Formula & Space group & System & Method & Remark & Result \\
\hline
In3GaTe4 & R-3m & - & LDA & - & N(E) within ~0.2 eV of E_F 0.391 states/eV per atom \\
cesium tribromocuprate(II) & C222₁ & neutral copper vacancy, 40-atom cell, from the pure elements & PET-OMat-S (machine-learned potential) & - & energy of formation 1.18 eV \\
LaYPo₂ & P4/mmm & - & PET-MAD-S 1.6 (machine-learned potential) & - & maximum phonon frequency at Γ (simulation cell) 134.8 cm-1 \\
Ir4CuGa3 & I4/mmm & (100) surface, 6.4 Å film & HISS & - & calculated band-gap energy 0.00 eV \\
HfSnS₄ & P3m1 & neutral antisite hafnium on the tin sublattice (site 1 of 2), 48-atom cell & PBE0 & - & calculated maximum bandgap in the neighbourhood of the Fermi energy 2.133 eV; calculated electronic gap between occupied and empty levels 2.133 eV \\
CaMn₂NAs & Cmcm & neutral interstitial calcium, 30-atom cell, from the pure elements & MS0 & doubtful: it includes the strain energy of another functional's geometry & energy of formation 5.13 eV \\
ordered Zr₀.₅Ti₀.₅Ge₀.₅Si₁.₅ & C222₁ & neutral zirconium vacancy, 36-atom cell, from the pure elements & HSE06 & doubtful: it includes the strain energy of another functional's geometry & energy of formation 4.29 eV \\
MgVO₃ & Cmcm & - & r²SCAN & - & largest on-site spin moment 0.789 Bohr magnetons \\
InGa5Te3Se3 & Cm & sheet, 1 layer & HISS & doubtful & IP 5.91 eV \\
Y₇Ga₃N₂ & P2/m & - & PBEsol & - & N(E) within ~0.4 eV of E_F 0.473 states/eV per atom \\
Sr₂CaAg₆ & - & (101̄0)-oriented slab, about 7 Å thick ({11-20} on the underlying hexagonal axes), with Cu for the outermost Ag & LDA & doubtful: the k-mesh, or the interpolation on it, may be too coarse & work function 3.42 eV \\
Pt₂Zn₃Sn₂ & P6₃/mmc & - & HSE12s & - & N(E) within ~0.4 eV of E_F 0.233 states/eV per atom \\
pyrochlore indium pyrosilicate & - & arsenic substituting for oxygen (4-fold site), 1 in 28 & r²SCAN & - & total magnetization of the cell 1 Bohr magnetons; largest on-site spin moment 0.218 Bohr magnetons \\
Mo5Pt4 & I4/mmm & (110) surface, 11.8 Å film & PBEsol & - & work function 4.64 eV \\
SrMnRhGe2 & I-4m2 & (100) surface, 4.1 Å film & PBEsol & - & N(E) within ~0.2 eV of E_F 0.696 states/eV per atom; spin polarization near the Fermi level -14.49 %; largest on-site spin moment 3.545 Bohr magnetons \\
beta-trilithium tantalate & - & cobalt substituting for lithium (site 3 of 3), 1 in 12 & r²SCAN & - & total magnetization of the cell 2 Bohr magnetons; largest on-site spin moment 1.963 Bohr magnetons \\
Ti5V7 & P-3m1 & (10-10) surface, 4.3 Å film & PET-OMat-S (machine-learned potential) & - & specific surface energy 1.97 J/m² \\
Ba₂NbN₃ & C2/c & (001) surface, 13.1 Å film & r2SCAN+D3(BJ) & - & IP 3.66 eV \\
Li2UN2 & P-3m1 & (11-20) surface, 3.4 Å film & HSE06 & doubtful: it includes the strain energy of another functional's geometry & specific surface energy 0.96 J/m² \\
Ti2Ir6B & P4/mmm & neutral Ir-on-Ti antisite, 36-atom cell & PBEsol & - & N(E) within ~0.4 eV of E_F 0.598 states/eV per atom \\
La₂ZrPd₉ & P4/mmm & neutral antisite zirconium on the lanthanum sublattice, 24-atom cell, from the pure elements & vdW-DF-cx & doubtful: it includes the strain energy of another functional's geometry & energy of formation 0.16 eV \\
cesium tetrafluoroantimonate & C2 & - & SevenNet-0+D3(BJ) (machine-learned potential) & - & formation energy per atom -2.57 eV per atom \\
MgTaNi₂ & P4/mmm & (110) surface, 6.5 Å film & PBEsol & - & work function 4.22 eV \\
CaPdAgSi₂ & - & (100)-oriented slab, about 10 Å thick, with Cd for the outermost Ag & PBEsol & - & calculated band-gap energy 0.00 eV \\
MgTiTa₂O₈ & C2 & neutral tantalum vacancy (8-fold site), 48-atom cell & r2SCAN+D3(BJ) & - & total magnetization of the cell 5 Bohr magnetons; largest on-site spin moment 0.733 Bohr magnetons \\
Sn₅Ge₂Si₅ & Pm & aluminum substituting for silicon (site 4 of 5), 10% Al & HSE06 & - & N(E) within ~0.4 eV of E_F 0.128 states/eV per atom \\
Rh₄Ni₂In₂BC & I4/mmm & - & PBEsol & - & N(E) within ~0.4 eV of E_F 0.432 states/eV per atom; VRH shear modulus G 71.47 GPa; aggregate Young's modulus Y (VRH) 193.4 GPa; maximum phonon frequency at Γ (simulation cell) 715.5 cm-1; alloy formation enthalpy from the P4/mmm parent compounds Rh₂NiInB and Rh₂NiInC -6.328 meV per atom; ν_VRH 0.353 \\
La₂FeZnC & P4/mmm & - & MGGAC & - & N(E) within ~0.4 eV of E_F 0.601 states/eV per atom \\
zinc orthosilicate & I4̄2d & silver substituting for silicon, 1 in 8 & HSE06 & - & substitutional energy 13.22 eV \\
Bi₄V₂O₁₁ & P1̄ & germanium substituting for bismuth (site 1 of 2), 1 in 8 & PBE0 & - & calculated maximum bandgap in the neighbourhood of the Fermi energy 3.148 eV; calculated electronic gap between occupied and empty levels 3.148 eV; total magnetization of the cell 1 Bohr magnetons; largest on-site spin moment 0.756 Bohr magnetons \\
LaRhNiAl2 & Cmme & Cu substituting for Rh, 1 in 6 & PBEsol & - & substitutional energy 1.43 eV \\
KFeCl₃ & C2/m & - & PBEsol & - & formation energy per atom -1.25 eV per atom \\